1. sinoite (disilicon dinitride oxide), substitutional iron on the silicon site (Fe_Si), charge +1, spin 3/2, about C1 symmetry, nucleus: Si with 1 O at 1.61 Å and 3 N at 1.71 to 1.76 Å, 3.14 Å from the atom with the most spin: HSE06 (remark: the ground state is unsure; the isotropic part lacks core polarization) ²⁹Si Fermi contact term -9.48 MHz, ²⁹Si anisotropic HFCC A_aniso (A∥ = A_iso + 2A_aniso) -0.78 MHz
2. free pair of neutral iron and xenon atoms, for the lowest-energy unrestricted determinant found: scalar-relativistic Hartree-Fock (remark: unlike r2SCAN's) 2M_S at R = 0.4 Å 0.00, 2M_S at R = 1.5 Å 4, 2M_S at R = 1.6 Å 4, 2M_S at R = 1.8 Å 4
3. NH3 on an isolated monolayer of WS2, associative (non-dissociative) adsorption at 0.72 nm⁻²: HSE06-D3//r2SCAN+rVV10 (remark: not checked against measurements) adsorbate binding energy E_b (more negative = stronger binding) -0.19 eV
4. intermediate in the aqueous cleavage of the Si-C bond of SiF3-CH(SiH3)2 (a cluster model of SiC or SiCO) by F⁻, 3 further explicit waters, etchant at 1 mol/L, associative path; at this point: adduct: B3LYP-D4/C-PCM Si–C distance to the leaving group 1.922 Å, new-bond length d(Si–O) 2.016 Å, angle of the new bond relative to the bond to the leaving group 179 degrees
5. reaction MoHCp(CO)3(g) + 10 N2O(g) → Mo(s) + 5 CO2(g) + 3 CO(g) + 3 H2(g) + 10 N2(g): rev-vdW-DF2 (remark: this method missed its lab check, putting depositions too far uphill) reaction energy (electronic) -20.23 eV, reaction free energy at 200 °C with each gas at 1 bar -27.97 eV, reaction free energy at 300 °C with each gas at 1 bar -29.37 eV, reaction free energy at 400 °C with each gas at 1 bar -30.79 eV
6. α-cristobalite SiO2(101) with 4.9 single silanols per nm², C atom (in C3H11HfO3Si; bonded to 3 H and Si; one of 3 alike) of the adsorbed product of the step Hf-O-H* + SiMe3(NMe2) → Hf-O-SiMe3* + HNMe2 (earlier: HfCl4 binds at O-H and loses Cl as HCl, then H2O replaces the grafted group's Cl with OH, releasing HCl (three times)), coverage 0.61 per nm²: r2SCAN ΔSCF on r2SCAN+rVV10 geometries (remark: its lab check passed, but had no case like this; the product may have lower forms) binding energy E_b of the carbon 1s level with respect to the vacuum level of the surface without adsorbates (calibrated to one measured line) 289.67 eV
7. amorphous 2:1:3 indium-gallium-zinc oxide, Ga atom (bonded to 4 O; 3.40 Å from the defect) at interstitial H (charge -1; as H on metal; nearest metals Ga at 1.7 Å, Zn at 2.0 Å, Zn at 2.4 Å, Zn at 2.8 Å and Zn at 3.2 Å): HSE06 on r2SCAN geometries (remark: such values missed their lab check; a learned potential made the glass; usually not the lowest form at this charge) NQCC C_Q for Ga-71 -16.2 MHz
8. gas-phase ion-pair dissociation e⁻ + CoOCl2 → CoOCl⁺ + Cl⁻ + e⁻: r2SCAN-D4//ωB97X-D3(BJ) (remark: not checked against measurements; a ground state's spin is unsure) thermochemical threshold at 0 K 9.41 eV
9. 3C-SiC (space group F-43m), vacancy of C next to a vacancy of Si, 3C polytype, charge -1, spin 1/2, about Cs symmetry, nucleus: Si with 4 C at 1.83 to 1.91 Å, 1.83 Å from the atom with the most spin, mean of 2 alike: r2SCAN on HSE06 geometries (remark: the isotropic part lacks core polarization) ²⁹Si Fermi contact term 29.6 MHz, ²⁹Si anisotropic HFCC A_aniso (A∥ = A_iso + 2A_aniso) 0.89 MHz
10. gaseous As(SH), name: (sulfanyl)arsenic: binary-encounter-Bethe (BEB) theory on Hartree-Fock orbitals with an ωB97M-V threshold (remark: not checked against measurements) total electron-impact ionization cross section at 70 eV 8.07 Å², total electron-impact ionization cross section at 100 eV 7.41 Å², total electron-impact ionization cross section at 200 eV 5.40 Å², total electron-impact ionization cross section at 500 eV 2.96 Å², total electron-impact ionization cross section at 1000 eV 1.75 Å²
11. amorphous HfO2 with 6.7 OH/nm², reaction [C4H9N]H* + HfCp(NMe2)3 → [C4H9N]Hf(C5H5)(NMe2)2* + HNMe2 (HfCp(NMe2)3 = (cyclopentadienyl)tris(dimethylamido)hafnium) at a full inhibitor layer of butylamine (bound by BuNH2 + OH* → C4H10N* + H2O; 4.2 per nm²), surface cell area 1.19 nm²: rev-vdW-DF2//r2SCAN+rVV10 (remark: not checked against measurements; one patch of a glass that a learned potential made) energy of the adsorbed products relative to the separated reactants 1.73 eV, ΔE_r for non-interacting reactants going to non-interacting products 1.21 eV
12. gas-phase BCl3(AsH3) fragmenting into BCl2(AsH3) and atomic chlorine: CCSD(T)//ωB97X-D3(BJ) (remark: not checked against measurements) D_0 4.61 eV
13. clean Ru(0001), reaction C5H7O2* + H2O → Hacac + OH* at a full inhibitor layer of acetylacetone (enol) (bound by Hacac → C5H7O2* + ½ H2; 2.5 per nm²), surface cell area 1.57 nm²: rev-vdW-DF2//r2SCAN+rVV10 (remark: r2SCAN+rVV10 missed its lab check on layers' densities and losses; a higher saddle may lie on the way) E_a from the adsorbed state 0.73 eV, E_TS − E(separated reactants) 0.28 eV
14. clean Rh(111), C atom (bonded to 3 H, and to Rh of the surface) of intact adsorbed AlMe2Cl, adsorption density 1.01 nm⁻²: PBEsol ΔSCF on r2SCAN+rVV10 geometries (remark: not checked against measurements; partly dissociated, with a bond stretched by over 18%; at best metastable, as a reacted form is lower) C 1s binding energy plus the adsorbate-free surface's work function, minus the 1s binding energy of C bonded to 3 H and Al in gaseous AlMe2Cl -1.10 eV
15. zinc-blende SiGe (space group F-43m, No. 216), copper interstitial (Cu_i), +1 charge state in the ordered alloy: r2SCAN (remark: such values missed their lab check; one k-point can split like atoms by about 0.3 eV; the frozen core may make Si's shifts 10 to 20% too large) average change in silicon 2p binding energy from its perfect-crystal value for 4 atoms 2.5 Å from the defect center (initial-state approximation) 0.43 eV, average change in silicon 2p binding energy from its perfect-crystal value for 5 atoms 4.6 Å from the defect center (initial-state approximation) 0.25 eV
16. the reaction (CH3)3CNH* → CH3C(CH3)NH* + CH3* on N/Ti-terminated TiN(100): harmonic transition-state theory on optB88-vdW//rev-vdW-DF2 (remark: the same calculation in rev-vdW-DF2 missed its lab check on barriers) base-10 logarithm of the forward reaction rate constant in s⁻¹ at 200 °C -2.7, base-10 logarithm of the forward reaction rate constant in s⁻¹ at 300 °C 0.1, base-10 logarithm of the forward reaction rate constant in s⁻¹ at 400 °C 2.0, log10(k_rev/s⁻¹) at 300 °C, per site at unit coverages 3.3
17. perovskite phase of SrTiO3, (110) film at -2% biaxial strain, space group Imm2, pseudocubic axes a ≤ b: PBEsol on r2SCAN+rVV10 geometries (remark: this method missed its lab check) ε_∞,aa 6.32, optical dielectric constant along the b axis 6.32, high-frequency dielectric constant along c 6.32
18. α-PbO2-structured TiO2 with 1 Ge replacing Ti for every 8 formula units, at zero stress: r2SCAN+rVV10 (remark: this method missed its lab check; these methods wrongly put other TiO2 phases below rutile; the α-PbO2-type cell's phonons weren't tested) total energy referenced to the rutile polymorph -26.7 meV per formula unit
19. tantalum disilicide (space group P6_222, No. 180), paired Ta and Si vacancies: PBEsol + transition-state theory with r2SCAN vibrations (remark: the same calculation in r2SCAN missed its lab check on diffusion in compounds; a lower path may exist) lg D of the migrating defect in the [001] direction (c axis), D in cm² s⁻¹, 300 °C -26.8
20. alpha-Al2O3 (space group R-3c), interstitial Fe, charge +3, spin 1/2, about Ci symmetry, nucleus: O with 1 Fe at 1.88 Å and 4 Al at 1.91 to 2.15 Å, 1.88 Å from the atom with the most spin, mean of 2 alike: DD-PBE0 on HSE06 geometries a_iso(¹⁷O) 1.03 MHz, ¹⁷O anisotropic HFCC A_aniso (A∥ = A_iso + 2A_aniso) -3.49 MHz, electric quadrupole interaction constant eQV_zz/h of O-17 -3.00 MHz, Voronoi spin population of the atom 0.000 electrons
21. N_O in amorphous In-Ga oxide (In:Ga = 1:2): r2SCAN (remark: a learned potential made the glass; not checked against measurements, and a related check on crystals missed) RMS deviation of the O vacancy filling reaction energy from its site average (source ½N2, q = 0 unfilled and -1 filled, electron chemical potential at the CBM) 0.69 eV, RMS deviation of the O vacancy filling reaction energy from its site average (source ½N2, q = +2 unfilled and -1 filled, electron chemical potential at the CBM) 0.84 eV
22. trigonal yttrium oxyfluoride, substitutional phosphorus on the fluorine site (P_F): r2SCAN nearest-neighbour P–O distance, charge state 0 1.81 Å, distance of the P atom from the lattice site, charge 0 0.83 Å, nearest-neighbour P–Y distance, charge state -1 2.56 Å, distance of the P atom from the lattice site, charge -1 0.12 Å, nearest-neighbour P–Y distance, charge state -2 2.51 Å, distance of the P atom from the lattice site, charge -2 0.10 Å
23. wurtzite GaN with Y on 8.33% of the cation sites, (0001) film at +2% biaxial strain, one quasi-random Ga44Y4N48 cell, lowest unconstrained path found for polarization reversal in 48 formula units: HSE06 on r2SCAN+rVV10 geometries theoretical energy gap (at the transition state) 2.74 eV
24. La-doped polar orthorhombic Hf0.5Zr0.5O2 (Pca2₁) with La on 6.25% of cation sites and charge-compensating vacancies on 1.56% of O sites, film orientation (001), biaxial strain -3%, one Hf15Zr15La2O63 SQS, switching path: uniform, polar ↔ spacer layer swap: r2SCAN (remark: the same calculation in r2SCAN+rVV10 missed its lab check; real films switch at far lower fields) intrinsic E_c from the steepest slope of the path (forward) 11.3 MV/cm, intrinsic coercive field for backward switching, from the steepest slope of the energy path 5.0 MV/cm